Experiment gives ZrN (Fm-3m) a = 4.56 Å (cubic, 298 K) and a density of 7.349 g/cm³ (NaCl type, X-ray density).
Q: What does GGA-PBE give for rock salt zirconium mononitride?
A: The lattice constant a is 4.601 Å, the theoretical density is 7.177 g/cm³, the mean distance to the closest neighbouring atom is 2.300 Å and the mean nearest-neighbour (NN) distance of zirconium for a coordination number of 6 is 2.300 Å.

Task: estimate the GGA-PBE result for the (100) surface of ZrO2 in P42/nmc (7.2 Å film).
Answer: ionization potential 5.84 eV

Task: estimate the GGA-PBEsol result for ScNi in No. 123 ((001) biaxial strain, ε_∥ = +3%).
Answer: lattice constant a 3.218 Å

Q: What does GGA-PBEsol give for a (11-20)-oriented surface of NiCoAs2 in No. 164 (slab thickness = 7.2 Å)?
A: The average DOS within approximately ±0.2 eV of the Fermi level is 0.645 states/eV per atom.